Computed values

We ran WC on Ru2 Ti1 W1 (P4/mmm) and found that its enthalpy of formation is -0.3 eV/atom.
When Ge1 O8 Ti1 Zr2 (C222) is calculated with PBE (remark: doubtful: it includes the strain energy of another functional's geometry), the enthalpy of formation is -2.8 eV/atom.
When Ge7 Si5 (P3m1) ((10-10) biaxial strain, ε = -1.5%) is calculated with PBEsol, the volume is 21 Å3/atom.
When ZnSiN2 (R3m) is calculated with PBEsol, the min. optical phonon freq. at Γ (imag. as negative) is 163.8 cm-1.